Simulation summary

Q: What does RPBE//rev-vdW-DF2 give for adsorbed MoCl5 + adsorbed H → adsorbed MoCl4 + adsorbed HCl on Si-terminated Mo3Si(110) (remark: this method puts whole depositions too far uphill)?
A: The energy of reaction with all species adsorbed separately is 0.42 eV.